Formula	Space group	Case	Theory	Remark	Result	experimental value
Ga₂SiO₅(010) slab	No. 2	-	r2SCAN meta-GGA	-	surface energy 0.87 J/m²	-
RbLiMg₅Zn₂Te₈	No. 8	-	HSEsol	without LO-TO splitting	highest zone-center phonon 367 cm⁻¹	-
Ga₂₂O₅Se₂₃	No. 8	gap: HSE06	r2SCAN with the gap of HSE06, with independent particles	-	thickness for an optical density of 3 at 193 nm 50 nm; film's refractive index n at 193 nm 2.07; film's extinction coefficient k at 193 nm 2.11	-
La₂BiO₂ (lanthanum bismuth oxide)	No. 139	-	r2SCAN meta-GGA	-	contrast of the reflectance between polarisations at 633 nm 28 points; redness a* less yellowness b* 39	-
AuAsTe	No. 15	temperature: 600, carriers: holes, doping: 19	phonons at Γ and the response to a field (r2SCAN+rVV10)	-	static permittivity, as AMSET was given it 32.5; polar phonon's effective energy 15 meV	-
InSn₂Br₅ (indium tin bromide)	No. 140	carriers: holes	HSE06 hybrid DFT	-	least vertical distance from the holes' band to the next, near its edge, in HSE06 0.07 eV	-
WO₃ (tungsten oxide)	No. 7	-	HSE06 hybrid DFT	-	computed least direct gap 3.81 eV; density 6.77 g/cm³; energy above competing phases 17 meV/atom	WO3 (P21/c): smallest direct gap 3.5 eV (direct optical gap, photoelectrochemical), density 7.16 g/cm³
In₄Sb₃ (indium antimonide)	No. 166	-	r2SCAN, from the Fermi surface	-	mean plasma frequency in r2SCAN 5.54 eV	-
ordered Sn₀.₅Ge₀.₅O₂	No. 13	temperature: 300, bands: hse06, carriers: electrons, doping: 19	perturbation theory (r2SCAN)	-	electronic permittivity, as AMSET was given it 4.2	-
Rb-Na-Bi compound RbNa₂Bi	No. 225	-	r2SCAN+rVV10	-	share of the positive part of the expansion at 300 K that modes with a negative Grüneisen parameter cancel, by r2SCAN 0.00 %; adiabatic warming under pressure at 300 K by r2SCAN with dispersion forces 25.7 K/GPa	-
Sc₄TiP₅ (scandium titanium phosphide)	No. 194	-	r2SCAN meta-GGA	-	formation energy -1.57 eV per atom	-
Cs₂Rb₈Cr₁₁Te₁₆ (cesium rubidium chromium telluride)	No. 8	-	r2SCAN meta-GGA	-	shear modulus 7 GPa; Young's modulus 18 GPa	-